First-principles data

Compound; Space group; Functional; net magnetization [μB/atom]
titanium(IV) sulfide; No. 194; optB86b-vdW; 0.00